When KMn₅O₁₀ in P2₁/c, no. 14 is calculated with r²SCAN+U, the theoretical density is 3.33 g cm⁻³ and the energy relative to competing phases is 56 meV/atom.
Experimentally, NiCr2O4 (phase not stated) has a saturation moment per atom of 0.043 μB (saturation magnetisation at low temperature). We ran DFT (r2SCAN) on NiCr₂O₄ in C2/m, no. 12 and found that its net magnetization is 0.1 μB per atom.
We ran r²SCAN+U on Cu₄Fe₃O₁₂ in Im-3, no. 204 and found that its maximum atomic magnetic moment μ_max is 3.30 μB, its magnetization is 0.00 T and its magnetic energy difference ΔE = E_other − E_FM (lowest-energy other order) is -34 meV per magnetic atom.
When TlSbO₃ in Fd-3m, no. 227 is calculated with r²SCAN+rVV10, the enthalpy of formation is -1.4 eV/atom.